Calculated properties

PBE+D3(BJ) run on ordered Cd₀.₇₅Zn₀.₂₅S₀.₅Se₀.₅ (P1), neutral vacancy on the Zn sublattice, 32-atom supercell (remark: doubtful: the moment doesn't fit the electron count, so bands are partly filled on this k-mesh) finished: net spin moment of the cell = 0.654 μB, largest spin moment on one atom = 0.077 μB
GGA-PBE run on ordered Mg₀.₂₅Zn₀.₇₅ (P6₃/mmc) finished: volume = 16.3 Å³/atom
GGA-PBE run on KNi₂S₂ (I4/mmm), (101)-oriented surface, 7.3 Å thick film finished: density of states within about 0.2 eV of the Fermi level = 0.921 states/eV per atom, spin polarisation near the Fermi level = -35.49 %, largest spin moment on one atom = 0.564 μB
LDA run on Mo₂TaW (Fm3̄m) finished: density of states within about 0.4 eV of the Fermi level = 0.475 states/eV per atom
rigid-ion Morse (force field) run on rutile O₂Sn, (001)-oriented surface, 4.8 Å thick film finished: surface energy = 2.68 J/m2
GGA-PBE run on AgCoO₂ (R3̄m), (112̄0)-oriented surface, 8.5 Å thick film (remark: doubtful: it includes the strain energy of another functional's geometry) finished: surface energy = 1.26 J/m2
HSE03 run on Be₃CdS₃Se (R3m), (112̄0)-oriented surface, 9.0 Å thick film finished: electron affinity = 3.37 eV
GGA-PBEsol run on NbSe₄V (P2₁/c), (001)-oriented surface, 11.5 Å thick film finished: work function = 5.02 eV